First-principles data

γ-O3W (+1% biaxial strain parallel to (001)) was studied in GGA-PBEsol (remark: doubtful), where its electron effective mass equals 0.36 m_e. When unstrained O3W (P21/c) is measured, the electron mass is 0.9 m_e (298 K, approximate value).
Within vdW-DF-cx, hafnium carbide (HfC) (Fm-3m, no. 225) (lattice fixed to that of TaC) (remark: without LO-TO splitting) is found to have a highest optical phonon frequency at Γ of 545 1/cm.
In4P3Sb (P-43m, no. 215) (lattice fixed to that of In4SbAs3) was studied in HSE, where its calculated smallest valence-to-conduction band gap at the same k-point equals 0.549 eV.
Within r2SCAN+D3(BJ), Sr2AlBiO6 (Fm-3m) (at 9 GPa) is found to have an electron effective mass of 0.26 m_e.
Within r²SCAN, cesium manganese vanadium fluoride (CsMnVF6) (Imma, no. 74) is found to have a largest local spin magnetic moment μ_spin of 4.600 μB.
paraelectric LiNbO3 (R-3c, no. 167) (pressure: 6 GPa) was studied in LAK, where its calculated smallest valence-to-conduction band gap at the same k-point equals 3.223 eV. Experimentally, LiNbO3 (R3c) at ambient pressure has a smallest direct gap of 4.3 eV (single crystal, 298 K, direct transition).
Cu2GaAlO4 (P-3m1) (-1.2% biaxial strain in the (0001) plane) was studied in SevenNet-l3i5 (machine-learned potential), where its cell volume per atom equals 11 Å^3/atom.
Within PET-OMat-S (machine-learned potential), TaSi4C5 (R3m) is found to have an incompressibility of 201 GPa.
Within HSE06@PBE, lutetium tantalum oxide (LuTa3O9) (P2_1/m, no. 11) (-1.5% biaxial strain parallel to (100)) is found to have a calculated energy gap of 5.5 eV.
Within PET-OMat-S (machine-learned potential), PSbScTa (P-6m2, no. 187) (remark: without LO-TO splitting) is found to have a highest optical phonon frequency at Γ of 375 1/cm.
Within GGA-PBEsol, silver copper manganese phosphide (AgCuMn2P2) (Pmm2, no. 25) is found to have an E_form of -0.1 eV per atom.
Within r²SCAN, intermetallic Ag5CuSn2 (Pm, no. 6) (shear strain of +3.38% between the [001] and [010] directions) is found to have a calculated energy gap of 0.0 eV.
Within GGA-PBE, intermetallic PdAu4Cu3Sn4 (C2/m, no. 12) (-0.8% uniaxial strain parallel to [010]) is found to have a first-shell Cu bond distance (max.) of 2.952 Å and a strain averaged over the two transverse directions of 0.331 %.
Within PET-OMat-S (machine-learned potential), LaO2STi (P4/mmm, no. 123) is found to have a cell volume per atom of 15 Å^3/atom.
magnesium cadmium tin oxide (MgCdSn2O6) (R3, no. 146) (+1.5% biaxial strain parallel to (11-20)) was studied in SevenNet-l3i5+D3(BJ) (machine-learned potential), where its E_strained − E_unstrained equals 3.666 meV/atom and its average in-plane normal stress (+ tensile, − compressive) equals 3.115 GPa.
Within PET-OMat-S (machine-learned potential), γ-CuI (F-43m) (remark: doubtful: it includes the strain energy of another functional's geometry) is found to have a relative energy E_rel (reference: P-3m1 structure) of 4.23 meV/atom.
Within PBE+D3(BJ), Bi3SbSe3Te3 (Pm, no. 6) is found to have a cell parameter a of 7.348 Å, a lattice parameter b of 4.243 Å, a lattice parameter c of 10.03 Å, a mass density of 7.488 g/cc, an avg. NN distance r_NN of 2.919 Å and an angle β between the conventional lattice vectors a and c of 104.0 degrees.
Within TPSS, intermetallic Ag4CuInSn2 (Pm, no. 6) (-3% biaxial strain parallel to (010)) is found to have a density of states within about 0.2 eV of the Fermi energy of 0.317 states/eV per atom.
barium hydride (BaH2) (Pnma, no. 62) (-1.2% uniaxial strain parallel to [100]) was studied in optB88-vdW, where its E_strained − E_unstrained equals 0.339 meV/atom and its longitudinal stress in uniaxial tension (+) or compression (−) equals -0.492 GPa.
Ta2ZnGe (Pmmm) was studied in SCAN (remark: doubtful: it includes the strain energy of another functional's geometry), where its E_form equals 0.0 eV per atom.
Within GGA-PBE, strontium tin oxide (SrSnO3) (P4/mbm, no. 127) (-0.75% biaxial strain parallel to (001)) is found to have a cell parameter a of 5.702 Å, a lattice parameter c of 4.203 Å, a mass density of 6.182 g/cc, an avg. NN distance r_NN of 2.184 Å, a shortest Sr–neighbor distance in the first coordination shell of 2.617 Å and a first-shell Sr bond distance (max.) of 2.851 Å. In the lab, unstrained SrSnO3 (perovskite, Pnma) shows a density of 6.434 g/cm³ (from unit-cell volume).
Within r²SCAN, SiSn (Cm, no. 8) (-0.75% uniaxial strain parallel to [010]) is found to have a cell parameter a of 14.04 Å, a lattice parameter b of 4.177 Å, a lattice parameter c of 6.036 Å, a mass density of 4.558 g/cc, an avg. NN distance r_NN of 2.489 Å and a shortest Sn–neighbor distance in the first coordination shell of 2.591 Å.
magnesium cadmium zinc telluride (MgCd2ZnTe4) (P3m1, no. 156) was studied in r²SCAN, where its electron effective mass equals 0.13 m_e.
Within GGA-PBEsol, lead zirconium oxide (Pb2Zr7O16) (R-3, no. 148) is found to have a calculated energy gap of 3.3 eV.
intermetallic CoRu2Ni (Cm, no. 8) was studied in optB88-vdW, where its E_form equals 0.1 eV per atom.
Within vdW-DF, magnesium cadmium zinc oxide (Mg6CdZnO8) (C2/m, no. 12) (+2.25% uniaxial strain parallel to [100]) is found to have a cell volume per atom of 11 Å^3/atom.
ScPb2TaO6 (Amm2) (-0.5% uniaxial strain along [001]) was studied in MACE-MPA-0 (machine-learned potential), where its lowest ω_opt(Γ) (< 0 if imaginary) equals 37.81 1/cm.
rubidium aluminum oxide (RbAlO2) (Fd-3m, no. 227) was studied in HSE, where its calculated smallest valence-to-conduction band gap at the same k-point equals 5.077 eV.
Cd3O8Sc2Si (Cm, no. 8) was studied in SevenNet-0 (machine-learned potential), where its E_form equals -2.1 eV per atom.
Within GGA-PBE, GeSiO4 (P2) (on the lattice of SnSiO4) is found to have a hole effective mass (harmonic mean over directions) of 3.402 m_e.
SbScSeTe2 (R3m, no. 160) was studied in LDA (VWN) (remark: doubtful: the gap is so narrow that the bands may be crossed or inverted), where its calculated smallest valence-to-conduction band gap at the same k-point equals 0.262 eV.
ThCr2Si2-type Co2LaP2 (I4/mmm, no. 139) (nonmagnetic calculation) was studied in GGA-PBE, where its cell volume per atom equals 16 Å^3/atom.